Crystal	Space group	Case	experiment	Theory	Remark	Result
YScIn2N4	P4/mmm	+1.2% biaxial strain in the (001) plane	-	PET-OMAD-S (machine-learned potential)	-	strain energy 3.543 meV/atom; direction-averaged in-plane stress σ<sub>ip</sub> (positive for tension) 3.604 GPa
TaZr2Mn	Immm	on the lattice of TaNb2Mn	-	r2SCAN meta-GGA	-	lowest zone-centre optic mode frequency (negative when imaginary) 109.4 1/cm
Al<sub>4</sub>SbP<sub>3</sub>	P2<sub>1</sub>, No. 4	-	-	HSE06 hybrid DFT	-	mass per unit volume 3.263 g/cc; mean distance to the closest neighbouring atom 2.378 Å; unit-cell parameter a 6.901 Å; b lattice parameter 6.895 Å; unit-cell edge length c 6.902 Å; angle β between the conventional lattice vectors a and c 90.26 deg
K2SnNbO6	Fm-3m	-	-	r2SCAN meta-GGA	doubtful	bulk resistivity at room temperature 34.3 μΩ cm
CsYIn<sub>2</sub>Br<sub>6</sub>	R3, No. 146	-	-	r2SCAN meta-GGA	-	formation energy from the elements -1.68 eV atom⁻¹
Cs<sub>2</sub>KAt<sub>3</sub>	P-3m1, No. 164	at the lattice parameters of Rb<sub>2</sub>KAt<sub>3</sub>	-	HSE06 hybrid DFT	-	calculated E<sub>gap</sub> 4.08 eV
tetragonal Rh2ZnB2	I4/mmm, no. 139	-	-	MACE-MPA-0 (machine-learned potential)	doubtful: it relaxed to a cell whose proportions differ from the given one's by over 8%	formation energy from the elements -0.30 eV atom⁻¹
Cs<sub>2</sub>ThIBr<sub>5</sub>	Cm, No. 8	-	-	r2SCAN meta-GGA	-	formation energy from the elements -2.15 eV atom⁻¹
Al3As2Sb	P3m1	-	-	DFT (PBEsol)	-	S-wave velocity of the polycrystalline material 2.996 km s⁻¹; Θ<sub>D</sub> (elastic) 340.1 K
V2Ni	Fmmm	+2% biaxial strain in the (010) plane, other dimensions held	-	DFT (PBEsol)	-	lowest zone-centre optic mode frequency (negative when imaginary) 135.3 1/cm
Pb<sub>2</sub>SeTe	R3m, No. 160	-	-	r2SCAN meta-GGA	-	mass per unit volume 6.158 g/cc; mean distance to the closest neighbouring atom 2.939 Å; unit-cell parameter a 4.308 Å; unit-cell edge length c 62.51 Å; average distance from the Pb site to its 4 nearest neighbors 3.116 Å
Y<sub>2</sub>ScInN<sub>4</sub>	Cmmm, No. 65	[010] axis strained uniaxially by -1%	-	r2SCAN meta-GGA	-	maximum first-shell In–neighbour separation r<sub>max</sub> 2.446 Å; average transverse strain 0.274 %
Ba3Ti2O7	Fmm2	at 7.5 GPa	-	r2SCAN meta-GGA	without LO-TO splitting	highest phonon wavenumber at q = 0 (without LO–TO splitting) 650 1/cm
Ti<sub>7</sub>InN<sub>2</sub>	Fm-3m, No. 225	-	-	MS1	-	mean density of states in a window of roughly ±0.2 eV centred on E<sub>F</sub> 1.050 states/eV per atom
PdNiF6	R-3	+1.5% shear strain between [0001] and [11-20]	unstrained PdNiF6 (LiSbF6 type, R-3): saturation moment per atom 0.177 μB (4.2 K, magnetization vs 1/H)	WC	-	net magnetization 0.25 μ_B/atom
BaPbS<sub>2</sub>	Pm, No. 6	-	-	PET-OMAD-S (machine-learned potential)	-	volume per atom 29.6 A^3/atom
ClF<sub>5</sub>	Cmc2<sub>1</sub>, No. 36	-	-	HSE06+D3(BJ)	-	calculated smallest valence-to-conduction band gap at the same k-point 5.870 eV
Ge<sub>5</sub>SSe<sub>2</sub>Te<sub>2</sub>	Cm, No. 8	-	-	HSE12s	doubtful	harmonic average of the effective mass of holes over crystal directions 0.323 m₀
In<sub>2</sub>Ga<sub>2</sub>PSb<sub>3</sub>	Cm, No. 8	pressurized to 4.5 GPa	-	SevenNet-l3i5 (machine-learned potential)	-	lowest zone-centre optic mode frequency (negative when imaginary) 35.62 1/cm
InGaSeTe	P1	-	-	r²SCAN+D3(BJ)	-	unit-cell parameter a 4.082 Å; b lattice parameter 5.459 Å; unit-cell edge length c 5.880 Å; mass per unit volume 5.530 g/cc; mean distance to the closest neighbouring atom 2.563 Å; Se–neighbour distance averaged over the 3 closest atoms 2.615 Å
Ta2Nb2Co4Si3Ge	I-42m	-	-	DFT (PBEsol)	-	G<sub>H</sub> 115.0 GPa; Young's modulus (Voigt–Reuss–Hill average) 292.0 GPa; max. Γ phonon freq. (computed cell) 369.4 1/cm; energy relative to the composition-weighted average of TaNbCo<sub>2</sub>Si<sub>2</sub> and TaNbCo<sub>2</sub>Ge<sub>2</sub> in their P-4m2 forms -1.215 meV/atom; polycrystalline Poisson's ratio ν (Hill average) 0.269; v<sub>L</sub> (polycrystal) 6.388 km s⁻¹
BaAu<sub>2</sub>	P6/mmm, No. 191	-	-	DFT (PBEsol)	-	formation energy from the elements -0.68 eV atom⁻¹
Pb<sub>2</sub>HgZnTe<sub>4</sub>	Pmm2, No. 25	-	-	N12	-	lowest zone-centre optic mode frequency (negative when imaginary) 15.72 1/cm
Mg<sub>2</sub>CdO<sub>3</sub>	I4/mmm, No. 139	-	-	PET-OMAD-S (machine-learned potential)	-	volume per atom 10.9 A^3/atom